Computed values

TiSnCl6 in C2/m / r2SCAN+rVV10 / E_above_hull: 45 meV per atom / cohesive energy (E_coh): 3.63 eV per atom / mass density: 3.04 g/cc / formation energy E_f calculated with spin–orbit coupling (SOC): -1.594 eV per atom
Cl₁₈KLaNb₆ in R3, No. 146 / r2SCAN+rVV10 / magnitude of the La quadrupole coupling constant: 3.12 MHz / maximum lanthanum nuclear quadrupole resonance (NQR) frequency: 0.668 MHz